We ran r2SCAN on PtAgMo in Cmmm and found that its calculated bandgap is 0.0 eV.

We ran PBEsol on Sc2FeGe4Sn2 in I4/mmm and found that its atomic volume is 19 Å^3/atom.